When a surface Rh atom (bonded to 9 Rh, and to Co of the adsorbate; level with the adsorbate-free surface's top heavy atom) beside reacted Co(CO)3(NO) (split into C2CoNO3 (on Rh) and CO (on Rh)) on bare Rh(111) (coverage 1.01 per nm²) is calculated with r2SCAN+rVV10 (remark: other products may be lower), the Rh-Rh bond length (min) is 2.63 Å, the maximum Rh–Rh bond length is 2.75 Å and the surface–adsorbate Rh–Co bond length is 2.46 Å.